First-principles data

Within PBEsol, HfMoTi2O8 in Cmmm is found to have a V/N of 11.1 Å3/atom.

Within PBEsol, Fe2PtNi in Cmmm, No. 65 (under biaxial strain of +3% in the (010) plane) is found to have a density of states within about 0.2 eV of the Fermi energy of 0.698 states/eV per atom, a mean Fermi speed of 3.847 10⁵ m/s, a spin polarisation near the Fermi level of -51.54 %, a largest on-site spin moment of 2.743 Bohr magnetons and an average in-plane stress (tensile positive) of 8.062 GPa.

Within LDA, WCrO6 in P21/m, No. 11 (under biaxial strain of +3% in the (001) plane) is found to have an effective mass of electrons of 1.52 m_e.

SrAl2Si2 in P-3m1, No. 164 (3 GPa) was studied in r2SCAN, where its change in cell volume equals -4.226 %.

PdCu7 in Pmm2, No. 25 was studied in EAM (force field), where its V/N equals 12.4 Å3/atom.

Within PBE+D3(BJ), A-type La2O3 (ε_[0001] = +1%, uniaxial) (remark: doubtful) is found to have a m_h* (harmonic average over directions) of 1.886 m_e.

Y2Se2HI in Pmm2, No. 25 ((010)-plane biaxial strain: +3%, cell clamped out of plane) was studied in PBEsol, where its computed direct band gap equals 0.456 eV.

Within PET-OMat-S (machine-learned potential), K3RbNa4Te4 in P-43m, No. 215 is found to have a formation energy from the elements of -0.94 eV per atom.